We ran ωB97X-D3(BJ) on gaseous CrOCl2 (name: dichlorooxochromium) and found that its Cr partial atomic charge (Hirshfeld) is 0.68 e, its O partial atomic charge (Hirshfeld) is -0.25 e, its q$_{Hirshfeld}$ per Cl atom is -0.22 e, its Hirshfeld spin population ρ$_{spin}$(Cr) is 2.13, its Hirshfeld spin population ρ$_{spin}$(O) is -0.24 and its Hirshfeld spin density on each chlorine atom is 0.06.

We ran ωB97X-D3(BJ) on gaseous CrOF2⁺ (doublet, cation of: difluorooxochromium) and found that its Cr partial atomic charge (Hirshfeld) is 1.22 e, its O partial atomic charge (Hirshfeld) is -0.03 e, its q$_{Hirshfeld}$ per F atom is -0.09 e, its Hirshfeld spin population ρ$_{spin}$(Cr) is 1.11, its Hirshfeld spin population ρ$_{spin}$(O) is -0.20 and its Hirshfeld spin density on each fluorine atom is 0.04.

When gaseous CrI⁻ (septet, anion of: chromium monoiodide) is calculated with ωB97X-D3(BJ) (remark: a ground state's spin is unsure), the Cr partial atomic charge (Hirshfeld) is -0.43 e, the I partial atomic charge (Hirshfeld) is -0.57 e, the Hirshfeld spin population ρ$_{spin}$(Cr) is 5.87 and the Hirshfeld spin population ρ$_{spin}$(I) is 0.13.

When gaseous Cr(CO)2 (name: dicarbonylchromium) is calculated with ωB97X-D3(BJ), the Cr partial atomic charge (Hirshfeld) is 0.29 e, the min. signed Hirshfeld charge on one CO ligand is -0.27 e, the highest Hirshfeld charge on any carbonyl ligand is -0.02 e, the Hirshfeld spin population ρ$_{spin}$(Cr) is 4.07, the Hirshfeld spin population per carbonyl ligand (minimum value) is -0.40 and the maximum Hirshfeld spin on an individual carbonyl ligand is 0.34.

When gaseous CrCp2⁺ (quartet, cation of: bis(cyclopentadienyl)chromium) is calculated with ωB97X-D3(BJ), the Cr partial atomic charge (Hirshfeld) is 0.55 e, the Hirshfeld charge per Cp ligand is 0.23 e, the Hirshfeld spin population ρ$_{spin}$(Cr) is 2.93 and the Hirshfeld spin population on each cyclopentadienyl ligand is 0.04.

When gaseous CrCp⁺ (quintet, cation of: (cyclopentadienyl)chromium) is calculated with ωB97X-D3(BJ), the Cr partial atomic charge (Hirshfeld) is 0.84 e, the Hirshfeld charge on the Cp ligand is 0.16 e, the Hirshfeld spin population ρ$_{spin}$(Cr) is 3.95 and the Hirshfeld α − β electron population of the cyclopentadienyl ligand is 0.05.

When gaseous CrO2(OH)2⁻ (doublet, anion of: dihydroxodioxochromium) is calculated with ωB97X-D3(BJ), the Cr partial atomic charge (Hirshfeld) is 0.61 e, the Hirshfeld charge q per single-atom O ligand on the central Cr is -0.47 e, the net charge of each hydroxo group from Hirshfeld population analysis is -0.33 e, the Hirshfeld spin population ρ$_{spin}$(Cr) is 1.00, the spin population (Hirshfeld) of each terminal oxygen attached to the central chromium is -0.04 and the minimum Hirshfeld N$_α$ − N$_β$ for one hydroxo ligand is 0.03.

We ran ωB97X-D3(BJ) on gaseous CrOCl3 (name: trichlorooxochromium) and found that its Cr partial atomic charge (Hirshfeld) is 0.61 e, its O partial atomic charge (Hirshfeld) is -0.20 e, its lowest Hirshfeld partial charge on any Cl atom is -0.15 e, its most positive Cl net atomic charge by Hirshfeld partitioning is -0.13 e, its Hirshfeld spin population ρ$_{spin}$(Cr) is 0.98 and its Hirshfeld spin population ρ$_{spin}$(O) is -0.12.

We ran ωB97X-D3(BJ) on gaseous CrO2Cl2 (name: dichlorodioxochromium) and found that its Cr partial atomic charge (Hirshfeld) is 0.70 e, its q$_{Hirshfeld}$ per O atom is -0.23 e and its q$_{Hirshfeld}$ per Cl atom is -0.12 e.

When gaseous CrO2I2 (name: diiododioxochromium) is calculated with ωB97X-D3(BJ), the Cr partial atomic charge (Hirshfeld) is 0.57 e, the q$_{Hirshfeld}$ per O atom is -0.24 e and the q$_{Hirshfeld}$ per I atom is -0.04 e.

We ran ωB97X-D3(BJ) on gaseous Cr(CO)6⁻ (doublet, anion of: hexacarbonylchromium) and found that its Cr partial atomic charge (Hirshfeld) is 0.15 e, its min. signed Hirshfeld charge on one CO ligand is -0.29 e, its highest Hirshfeld charge on any carbonyl ligand is -0.16 e, its Hirshfeld spin population ρ$_{spin}$(Cr) is 0.17, its Hirshfeld spin population per carbonyl ligand (minimum value) is 0.00 and its maximum Hirshfeld spin on an individual carbonyl ligand is 0.53.

When gaseous Cr(PF3)3⁻ (sextet, anion of: tris(trifluorophosphine)chromium) is calculated with ωB97X-D3(BJ) (remark: a ground state's spin is unsure), the Cr partial atomic charge (Hirshfeld) is -0.10 e, the least positive Hirshfeld charge on one trifluorophosphine ligand is -0.30 e, the most positive Hirshfeld charge on one trifluorophosphine ligand is -0.29 e, the Hirshfeld spin population ρ$_{spin}$(Cr) is 3.81, the lowest Hirshfeld spin population on one trifluorophosphine ligand is 0.24 and the highest Hirshfeld spin population on one trifluorophosphine ligand is 0.49.

We ran ωB97X-D3(BJ) on gaseous CrF3⁺ (triplet, cation of: chromium trifluoride) and found that its Cr partial atomic charge (Hirshfeld) is 1.29 e, its q$_{Hirshfeld}$ per F atom is -0.10 e, its Hirshfeld spin population ρ$_{spin}$(Cr) is 1.80 and its Hirshfeld spin density on each fluorine atom is 0.07.

When gaseous CrOBr3⁺ (singlet, cation of: tribromooxochromium) is calculated with ωB97X-D3(BJ) (remark: a ground state's spin is unsure), the Cr partial atomic charge (Hirshfeld) is 0.61 e, the O partial atomic charge (Hirshfeld) is -0.10 e and the q$_{Hirshfeld}$ per Br atom is 0.17 e.

We ran ωB97X-D3(BJ) on gaseous CrOBr (name: bromooxochromium) and found that its Cr partial atomic charge (Hirshfeld) is 0.62 e, its O partial atomic charge (Hirshfeld) is -0.37 e, its Br partial atomic charge (Hirshfeld) is -0.26 e, its Hirshfeld spin population ρ$_{spin}$(Cr) is 3.18, its Hirshfeld spin population ρ$_{spin}$(O) is -0.20 and its Hirshfeld spin population ρ$_{spin}$(Br) is 0.02.

We ran ωB97X-D3(BJ) on gaseous Cr(CO)5⁻ (doublet, anion of: pentacarbonylchromium) and found that its Cr partial atomic charge (Hirshfeld) is 0.12 e, its min. signed Hirshfeld charge on one CO ligand is -0.26 e, its highest Hirshfeld charge on any carbonyl ligand is -0.21 e, its Hirshfeld spin population ρ$_{spin}$(Cr) is 0.34, its Hirshfeld spin population per carbonyl ligand (minimum value) is -0.01 and its maximum Hirshfeld spin on an individual carbonyl ligand is 0.16.